Simulation summary

Calculations on Fr2MgSnTe4 in I-42m, No. 121 with r2SCAN+rVV10 yield a D_calc of 5.66 g/cm³ and a formation energy ΔEcp relative to the most competing phases of -2 meV/atom.
Calculations on RbLiZn3S4 in R3m, No. 160 with HSEsol yield an atomic volume of 20.3 Å^3/atom.
Calculations on Ca3LaSbTe3 in P4/nmm, No. 129 with DFT-HSE06 yield a calculated electronic band gap of 0.00 eV.
With DFT-HSE06, we obtain for Rb2TiI6 in P-3m1 a calculated electronic band gap of 1.68 eV.
Calculations on Ba2CrRuO6 in P6_3mc, No. 186 (transition: Curie) with r2SCAN linear response, mean field yield a mean-field TC from linear-response exchange parameters of 1003 K.
With r2SCAN+U, we obtain for K3Ti2F9 in Cm, No. 8 an E_form of -3.41 eV/atom.
With LAK, we obtain for RuOsTe4 in P2/m, No. 10 a calculated Eg,dir − Eg (LAK) of 0.48 eV.
Calculations on Cr4O5(OH)3 in Pm, No. 6 with r2SCAN+U yield an atomic volume of 8.2 Å^3/atom.